Crystal & Symmetry & Case & Theory & Remark & Result \\
\hline
Co$_{2}$Ag$_{2}$Ir$_{3}$ & Cm, no. 8 & biaxially strained by +1.6% in the (001) plane & r²SCAN & doubtful & strain energy per atom 4.852 meV atom⁻¹; direction-averaged in-plane stress σ$_{ip}$ (positive for tension) 3.341 GPa \\
FeCo$_{4}$Ni$_{2}$ & R3m, no. 160 & biaxially strained by -1.5% in the (0001) plane & MEAM (force field) & - & strain energy per atom 6.319 meV atom⁻¹; direction-averaged in-plane stress σ$_{ip}$ (positive for tension) -6.284 GPa \\
C$_{7}$H$_{6}$FN$_{3}$O$_{4}$S$_{2}$ & P1, no. 1 & biaxially strained by -1.2% in the (001) plane & PET-OMAD-S+D3(BJ) (machine-learned potential) & - & strain energy per atom 0.319 meV atom⁻¹; direction-averaged in-plane stress σ$_{ip}$ (positive for tension) -0.399 GPa \\
AuAsS & Pca2$_{1}$, no. 29 & biaxially strained by +3% in the (001) plane & r2SCAN+D3(BJ) & - & strain energy per atom 13.10 meV atom⁻¹; direction-averaged in-plane stress σ$_{ip}$ (positive for tension) 3.061 GPa \\
Zn$_{2}$HgTe$_{3}$ & P1, no. 1 & +1.2% uniaxial deformation along [001] & r²SCAN & - & strain energy per atom 0.727 meV atom⁻¹; σ (uniaxial, tension positive) 0.674 GPa \\
ordered Mg$_{0.4}$Hg$_{0.4}$Zn$_{0.2}$Te & I$\bar{4}$m2, no. 119 & biaxially strained by +1% in the (001) plane & SevenNet-l3i5 (machine-learned potential) & - & strain energy per atom 0.743 meV atom⁻¹; direction-averaged in-plane stress σ$_{ip}$ (positive for tension) 0.344 GPa \\
wurtzite-stannite Cu$_{2}$HgGeS$_{4}$ & - & (010) biaxial strain, ε$_{∥}$ = +2.25%, ε$_{⊥}$ = 0 & HSE & doubtful: two programs disagree under PBEsol & strain energy per atom 9.786 meV atom⁻¹ \\
ordered In$_{0.5}$Al$_{0.5}$Sb & R3m, no. 160 & biaxially strained by -1% in the (0001) plane & rev-vdW-DF2 & - & strain energy per atom 1.925 meV atom⁻¹; direction-averaged in-plane stress σ$_{ip}$ (positive for tension) -0.942 GPa \\
In$_{5}$SnSb$_{2}$AsTe & P1, no. 1 & biaxially strained by +3% in the (001) plane & PET-OMat-S+D3(BJ) (machine-learned potential) & - & strain energy per atom 10.54 meV atom⁻¹; direction-averaged in-plane stress σ$_{ip}$ (positive for tension) 1.674 GPa \\
Co$_{10}$NiPtAl$_{4}$ & Imm2, no. 44 & under uniaxial strain of -4.5% in the [100] direction, other dimensions fixed & GGA-PBEsol & doubtful & strain energy per atom 26.80 meV atom⁻¹ \\
W4Mo3 & I4/mmm & -1% uniaxial strain along [110] & GGA-PBEsol & - & strain energy per atom 1.992 meV atom⁻¹; σ (uniaxial, tension positive) -3.859 GPa \\
ordered Ta$_{0.5}$Nb$_{0.5}$W$_{3}$ & P4/mmm, no. 123 & biaxially strained by +2% in the (001) plane & r²SCAN & - & strain energy per atom 20.95 meV atom⁻¹; direction-averaged in-plane stress σ$_{ip}$ (positive for tension) 10.33 GPa \\
Y$_{3}$ScO$_{6}$ & R3, no. 146 & +0.8% uniaxial deformation along [0001] & r2SCAN+D3(BJ)-ATM & - & strain energy per atom 0.398 meV atom⁻¹; σ (uniaxial, tension positive) 1.173 GPa \\
AuIn & Pnma, no. 62 & +3.6% uniaxial deformation along [100] & HSE & doubtful & strain energy per atom 2.845 meV atom⁻¹ \\
PtAg3Cu4 & Pmm2 & -0.75% biaxial strain in the (010) plane & EAM (force field) & - & strain energy per atom 0.539 meV atom⁻¹; direction-averaged in-plane stress σ$_{ip}$ (positive for tension) -0.823 GPa \\
Ga$_{6}$AlAs$_{6}$Sb & R3m, no. 160 & biaxially strained by -1.5% in the (11$\bar{2}$0) plane & PET-OMat-S+D3(BJ) (machine-learned potential) & - & strain energy per atom 4.474 meV atom⁻¹; direction-averaged in-plane stress σ$_{ip}$ (positive for tension) -2.041 GPa \\
ordered Zr$_{0.5}$Ti$_{0.5}$Co & Fm$\bar{3}$m, no. 225 & biaxially strained by -1.6% in the (111) plane & PET-OMat-S (machine-learned potential) & - & strain energy per atom 4.341 meV atom⁻¹; direction-averaged in-plane stress σ$_{ip}$ (positive for tension) -2.803 GPa \\
Nb$_{5}$Mn$_{4}$Ru & P4/mmm, no. 123 & biaxially strained by +2% in the (001) plane & GGA-PBEsol & - & strain energy per atom 15.41 meV atom⁻¹; direction-averaged in-plane stress σ$_{ip}$ (positive for tension) 8.839 GPa \\
Ba$_{3}$Sc$_{4}$O$_{9}$ & R$\bar{3}$, no. 148 & biaxially strained by -1% in the (0001) plane & PET-MAD-S 1.6+D3(BJ) (machine-learned potential) & - & strain energy per atom 2.675 meV atom⁻¹; direction-averaged in-plane stress σ$_{ip}$ (positive for tension) -3.077 GPa \\
TiRuBr$_{6}$ & P$\bar{3}$1m, no. 162 & biaxially strained by -0.5% in the (0001) plane & rev-vdW-DF2 & - & strain energy per atom 0.286 meV atom⁻¹; direction-averaged in-plane stress σ$_{ip}$ (positive for tension) -0.170 GPa \\
Zn$_{7}$S$_{5}$SeTe & R3m, no. 160 & under uniaxial strain of +1.5% in the [0001] direction, other dimensions fixed & GGA-PBEsol & - & strain energy per atom 1.723 meV atom⁻¹; σ (uniaxial, tension positive) 1.970 GPa \\
ordered Mg$_{0.2}$Cd$_{0.4}$Zn$_{0.4}$O & P1, no. 1 & biaxially strained by -2% in the (001) plane & r²SCAN & - & strain energy per atom 3.048 meV atom⁻¹; direction-averaged in-plane stress σ$_{ip}$ (positive for tension) -1.775 GPa \\
Ga$_{2}$AlAs$_{3}$ & Cmc2$_{1}$, no. 36 & under uniaxial strain of -1.5% in the [100] direction, other dimensions fixed & MACE-MPA-0+D3(BJ) (machine-learned potential) & - & strain energy per atom 2.074 meV atom⁻¹; σ (uniaxial, tension positive) -1.954 GPa \\
Zr$_{5}$Ni$_{4}$Al & P4/m, no. 83 & +0.8% uniaxial deformation along [110] & EAM (force field) & - & strain energy per atom 0.132 meV atom⁻¹; σ (uniaxial, tension positive) 0.353 GPa \\